Simulation summary

monoclinic zirconia (space group P2_1/c), lanthanum substitutional on zirconium (La_Zr), charge +1, spin 1, about C1 symmetry, nucleus: Zr with 7 O at 2.03 to 2.33 Å, 3.96 Å from the atom with the most spin / hybrid DFT (HSE06) (remark: a lower, rearranged state exists; the isotropic part is numerically unsure by about 3 MHz; the isotropic part lacks core polarization) / a_iso(⁹¹Zr): -4.00 MHz
HZO (HfZrO4) (space group Pc), lanthanum substitutional on zirconium (La_Zr), polar orthorhombic phase, Hf and Zr in alternate (001) planes, charge +1, spin 1, about C1 symmetry, nucleus: Zr with 7 O at 2.02 to 2.28 Å, 6.76 Å from the atom with the most spin / PBEsol on HSE06 geometries (remark: a lower, rearranged state exists; the defect's images may have set the spin's place; the isotropic part is numerically unsure by about 3 MHz; the isotropic part lacks core polarization) / a_iso(⁹¹Zr): 5.68 MHz